{"formula": "monoclinic Ga1 O12 Ti3 Tl9", "sg": "No. 6", "xc": "hybrid DFT (HSE06)", "calculated energy band gap [eV]": 2.3}
{"formula": "Ti6Pd16Al7", "sg": "Fm-3m", "xc": "DFT (LDA)", "shear elastic modulus [GPa]": 61, "Young's modulus E [GPa]": 164}
{"formula": "tetragonal Ba1 Ca1 Cs1 H3 S1", "sg": "No. 129", "xc": "hybrid DFT (HSE06)", "calculated minimum vertical gap between the valence and conduction bands [eV]": 1.91, "calculated energy gap including spin-orbit interaction [eV]": 1.91}
{"formula": "monoclinic ordered K0.5Na0.5AlTeS", "sg": "No. 15", "xc": "r2SCAN+rVV10", "bulk modulus K [GPa]": 21}
{"formula": "monoclinic La2 O12 Ta1 W1 Y3", "sg": "No. 5", "case": "neutral V_W", "xc": "DFT (r2SCAN)", "ΔM_tot per vacancy [μ_B]": 0.00}
{"formula": "triclinic ordered Hf0.5Zr0.375Ti0.125O2", "sg": "No. 1", "xc": "DFT (r2SCAN)", "D_calc [g cm⁻³]": 8.04, "E_coh per atom [eV per atom]": 7.54}
{"formula": "monoclinic C8 Hf4 Na1 Nb6 Sn4(001) slab", "sg": "No. 10", "xc": "DFT (r2SCAN)", "surface energy per unit area [J/m²]": 0.3}
{"formula": "Sr5GdMg6O12", "sg": "P21/m", "xc": "DFT (r2SCAN)", "highest magnetic moment on any atom [μ_B]": 7.02, "μ_0M_s [T]": 0.00, "energy of the lowest non-ferromagnetic order relative to the ferromagnetic state [meV per magnetic atom]": -12}
{"formula": "orthorhombic Cu4 Ni8 Y5", "sg": "No. 44", "xc": "DFT (r2SCAN)", "calculated energy band gap [eV]": 0.0}
{"formula": "Na2(NH3)H2", "sg": "Cm", "xc": "r2SCAN+rVV10", "bulk modulus K [GPa]": 14}
{"formula": "Sm2Mg2NiCuBi4", "sg": "P3m1", "case": "(01-12) surface", "xc": "r2SCAN+rVV10", "surface energy per unit area [J/m²]": 0.6}
{"formula": "Sn2TeBr2", "sg": "R-3m", "case": "interstitial H", "xc": "the study of a defect (r2SCAN+rVV10, against HSE06's band edges)", "defect formation energy at mid-gap under the most favorable growth conditions [eV]": 1.19}
{"formula": "rhombohedral C1 In1 Nb2 S2", "sg": "No. 166", "xc": "DFT (r2SCAN)", "magnetic moment [μ_B/atom]": 0.0}
{"formula": "tetragonal Co1 Ir2 Ta1", "sg": "No. 123", "xc": "DFT (r2SCAN)", "volume per atom [A^3/atom]": 14}
{"formula": "IrSi2", "sg": "Cmce", "xc": "DFT (r2SCAN)", "shear elastic modulus [GPa]": 96, "Young's modulus E [GPa]": 250}
{"formula": "Dy2Ge2O7", "sg": "P41212", "xc": "DFT (PBEsol)", "shear elastic modulus [GPa]": 58, "Young's modulus E [GPa]": 155}
{"formula": "modified spinel magnesium orthosilicate", "xc": "hybrid DFT (HSE06)", "calculated minimum vertical gap between the valence and conduction bands [eV]": 6.66, "measured": "Mg2SiO4 (forsterite, Pnma): band gap = 8.7 eV (300 K, normal-incidence specular reflectance)"}
{"formula": "V18Te17", "sg": "P-6m2", "case": "(11-20) surface, slab: large", "xc": "DFT (r2SCAN)", "H adsorption energy (r2SCAN) [eV]": -1.03}
{"formula": "monoclinic Lu4 N4 Zr1(31-2) slab", "sg": "No. 12", "xc": "DFT (r2SCAN)", "surface energy per unit area [J/m²]": 1.3}
{"formula": "Na2Mo3Se4", "sg": "P-1", "case": "neutral Se vacancy, Se-rich", "xc": "DFT (r2SCAN)", "ΔE_f [eV]": 2.1}
{"formula": "orthorhombic B6 Cr5(081) slab", "sg": "No. 65", "xc": "DFT (r2SCAN)", "work function [eV]": 5.0}
{"formula": "cubic ordered Ta0.5Nb0.5Re(111) slab", "sg": "No. 225", "xc": "DFT (r2SCAN)", "surface energy per unit area [J/m²]": 3.6}
{"formula": "orthorhombic S16 Sr1 Zn15", "sg": "No. 31", "xc": "r2SCANh", "ΔE_f [eV per atom]": -1.1}
{"formula": "orthorhombic In3 Pt1", "sg": "No. 63", "xc": "DFT (r2SCAN)", "ΔE_f [eV per atom]": -0.4}
{"formula": "triclinic Bi11 Co1 Er10 Ni7 Zr1(001) slab", "sg": "No. 1", "xc": "DFT (r2SCAN)", "remark": "on the first side of (001), C next to Co, H to Co and Er", "ΔE‡_diss(CH4*, r²SCAN) [eV]": 0.18, "r2SCAN TS energy for CH4 dissociation relative to the gas-phase molecule and clean surface [eV]": -0.02, "r2SCAN dissociative adsorption energy of CH4 (adjacent fragments) [eV]": -0.53}
{"formula": "orthorhombic Cu1 Sb1 Te1", "sg": "No. 62", "xc": "DFT (r2SCAN)", "ΔE_f [eV per atom]": -0.1}
{"formula": "trigonal Ba3 Se5 V1", "sg": "No. 165", "xc": "r2SCAN+rVV10", "bulk modulus K [GPa]": 42}
{"formula": "cubic In1 Ni2 O4", "sg": "No. 227", "xc": "DFT (r2SCAN)", "ΔE_f [eV per atom]": -1.3}
{"formula": "triclinic H4 Li2 O6 Te1", "sg": "No. 1", "xc": "r2SCAN+rVV10", "bulk modulus K [GPa]": 56}
{"formula": "tetragonal ordered Mg0.2Cd0.8S", "sg": "No. 82", "case": "P_S", "xc": "the study of a defect (r2SCAN+rVV10, against HSE06's band edges, with one trapped carrier's self-interaction removed)", "defect formation energy at mid-gap under the most favorable growth conditions [eV]": 1.19}
{"formula": "tetragonal Ge1 Mo1 Si1", "sg": "No. 123", "xc": "DFT (r2SCAN)", "magnetic moment [μ_B/atom]": 0.0}
{"formula": "trigonal Ga1 Ge1 Mo1", "sg": "No. 153", "xc": "DFT (r2SCAN)", "volume per atom [A^3/atom]": 15}